Er2ReC2 (Pnma, #62) | r2SCAN | field gradient Vzz (Re): -46.4 ×10²¹ V/m² | field gradient's asymmetry (Re): 0.66 | quadrupole coupling size (Re): 2175 MHz | highest NQR line (Re): 609 MHz
WCrRhIr (Pmmm, #47) | r2SCAN | field gradient Vzz (Rh): 2.53 ×10²¹ V/m² | field gradient's asymmetry (Rh): 0.79
YCoZn (Pnma, #62) | r2SCAN | field gradient Vzz (Zn): -4.33 ×10²¹ V/m² | field gradient's asymmetry (Zn): 0.07 | quadrupole coupling size (Zn): 12.8 MHz | highest NQR line (Zn): 3.83 MHz
antifluorite K2PdCl6 | r2SCAN | field gradient Vzz (K): 0.00 ×10²¹ V/m² | field gradient Vzz (Pd): 0.00 ×10²¹ V/m² | field gradient Vzz (Cl): 26.6 ×10²¹ V/m² | field gradient's asymmetry (Cl): 0.00 | quadrupole coupling size (Cl): 52.6 MHz | highest NQR line (Cl): 26.3 MHz
BaCuInSn2 (Imm2, #44) | r2SCAN | field gradient Vzz (Ba): 3.42 ×10²¹ V/m² | field gradient's asymmetry (Ba): 0.33 | quadrupole coupling size (Ba): 19.5 MHz | highest NQR line (Ba): 9.92 MHz | field gradient Vzz (Cu): 0.51 ×10²¹ V/m² | field gradient's asymmetry (Cu): 0.98
Ni4GeSb (Cmcm, #63) | r2SCAN | field gradient Vzz (Ge): -10.1 ×10²¹ V/m² | field gradient's asymmetry (Ge): 0.49 | quadrupole coupling size (Ge): 47.7 MHz | highest NQR line (Ge): 7.79 MHz | field gradient Vzz (Sb): 5.20 ×10²¹ V/m² | field gradient's asymmetry (Sb): 0.06
Cs2MgCdBi2 (P-4m2) | r²SCAN+rVV10 | field gradient Vzz (Cs): -0.88 ×10²¹ V/m² | field gradient's asymmetry (Cs): 0.78 | quadrupole coupling size (Cs): 0.073 MHz | highest NQR line (Cs): 0.015 MHz | field gradient Vzz (Mg): -0.066 ×10²¹ V/m² | field gradient's asymmetry (Mg): 0.00
RbNaPuS3 (P21/m, #11) | r²SCAN+rVV10 | field gradient Vzz (Rb): -6.75 ×10²¹ V/m² | field gradient's asymmetry (Rb): 0.20 | quadrupole coupling size (Rb): 21.8 MHz | highest NQR line (Rb): 11.0 MHz | field gradient Vzz (Na): 0.82 ×10²¹ V/m² | field gradient's asymmetry (Na): 0.31
Mn2FeS4 (Imma) | r2SCAN | field gradient Vzz (Fe): -2.65 ×10²¹ V/m² | field gradient's asymmetry (Fe): 0.33
Mg2MnCr3S8 (R-3m) | r2SCAN | field gradient Vzz (Mg): -0.08 ×10²¹ V/m² | field gradient's asymmetry (Mg): 0.00 | quadrupole coupling size (Mg): 0.396 MHz | highest NQR line (Mg): 0.119 MHz | field gradient Vzz (Mn): -0.97 ×10²¹ V/m² | field gradient's asymmetry (Mn): 0.00
HfTaB3 (Cmcm, #63) | r2SCAN | field gradient Vzz (Hf): 8.39 ×10²¹ V/m² | field gradient's asymmetry (Hf): 0.07 | quadrupole coupling size (Hf): 684 MHz | highest NQR line (Hf): 146 MHz | field gradient Vzz (Ta): 12.3 ×10²¹ V/m² | field gradient's asymmetry (Ta): 0.17
BaMgAgBi2 (I-4m2, #119) | r²SCAN+rVV10 | field gradient Vzz (Ba): 2.80 ×10²¹ V/m² | field gradient's asymmetry (Ba): 0.00 | quadrupole coupling size (Ba): 16.0 MHz | highest NQR line (Ba): 7.98 MHz | field gradient Vzz (Mg): 0.21 ×10²¹ V/m² | field gradient's asymmetry (Mg): 0.00